First-principles data

the study of a defect in DD-RSH-CAM (with r2SCAN+rVV10's lattice and size correction) run on HoSeBr (space group Pmmn), Co interstitial (Co_i) (remark: 4f levels left out) finished: deepest defect level from the nearest band edge (DD-RSH-CAM) = 1.16 eV
r2SCAN run on LaMg4Al2 (041) (space group Cmmm) finished: surface energy σ = 0.95 J m⁻²
the study of adsorption in BEEF-vdW (on RPBE's structures) run on Mg2Pb (space group Pnma), (100) surface, slab: large finished: BEEF-vdW ensemble spread of the H* binding energy = 0.13 eV
an optimally tuned hybrid with spin-orbit coupling run on enargite-type copper thiophosphate finished: calculated band gap = 2.36 eV
r2SCAN run on SrMgNi2 (space group Pmma) finished: enthalpy of formation = -0.01 eV per atom
r2SCAN+U run on Li4Mn3V3Sb2O16 (space group P1) finished: enthalpy of formation = -2.19 eV per atom
r2SCAN run on V3C2 (space group Cmcm), interstitial N finished: change in the cell's net magnetic moment due to a single nitrogen interstitial = 0.00 μ_B
r2SCAN run on MgGa2SiN4 (110) (space group I-42m) finished: surface energy σ = 2.15 J m⁻²
r2SCAN run on W5Al (space group Cmmm) finished: cell volume per atom = 15.7 Å3/atom
r2SCAN+rVV10 run on RbSmS2 (space group R-3m) (remark: 4f moments left out) finished: magnetic moment = 0.00 μB/atom
r2SCAN run on AuSi (101) (space group Imma) finished: surface energy σ = 0.13 J m⁻²
G₀W₀@r2SCAN run on strontium metaniobate (SrNb2O6) (space group P2_1/c) finished: calculated Eg,dir − Eg (G0W0, no excitonic effects) = 0.00 eV
PBEsol run on TbRh3Sn2 (space group P-3m1) finished: enthalpy of formation = -0.68 eV per atom
r2SCAN run on Zr6CN2 (space group P42/mnm), (110) surface finished: WF = 3.32 eV
RPBE run on Hf4BN2 (31-1) (space group C2/m), slab: large finished: E_ads(H) from RPBE = -0.65 eV, E_ads(Cl) from RPBE = -2.17 eV, hydrogen adsorption energy minus chlorine adsorption energy calculated with the RPBE functional = 1.52 eV
r2SCAN run on B-niobium(V) oxide, non-spin-polarized finished: volumetric mass density = 5.22 g/cm^3, cohesive energy of the solid = 6.76 eV per atom; vs measured: Nb2O5 (B, C2/c): density 5.29 g/cm³ (X-ray); Nb2O5 (phase not stated): cohesive energy 6.85 eV per atom (atomization enthalpy at 298 K, from measured heats, thermochemical cycle)